Q: What does HSE06 hybrid DFT give for Ga2Mg3O6 (space group R3m)?
A: The D_calc is 4.220 g/cm3, the mean nearest-neighbour distance is 1.950 Å, the lattice parameter a is 3.214 Å, the length of lattice vector c is 40.69 Å and the average first-shell bond length around the Ga site is 2.001 Å.